DFT (PBEsol) run on zinc-blende CdTe [F-43m], Hg substituting for Cd, 1 in 16 finished: substitution energy E_sub = 0.49 eV